Computed values

formula	symmetry	system	functional	result
monoclinic Sc4TiO8	C2/m	+1.5% biaxial strain in the (010) plane	HSE06 hybrid DFT	cell volume per atom 12.4 Å3/atom
monoclinic FrRbAg2Se2	C2/m	-	HISS	cell volume per atom 31.7 Å3/atom
orthorhombic HfNb2Mo	Immm	-	HSE06 hybrid DFT	calculated band-gap energy 0.00 eV
tetragonal Ir3Cu	P4/mmm	-	r2SCAN+SOC	cell volume per atom 13.6 Å3/atom